First-principles data

formula & space group & system & functional & remark & Al 2p core-level shift (CLS) referenced to the ideal bulk crystal [eV] \\
\hline
α-Al$_2$O$_3$ & R-3c, No. 167 & interstitial Ru atom (Ru$_{i}$), charge -2, atom: Al with 4 O at 1.78 to 2.32 Å and 1 Ru at 2.18 Å, 2.2 Å from the defect & PBEsol ΔSCF on r2SCAN geometries & such values missed their lab check, which had only other elements & -2.31 \\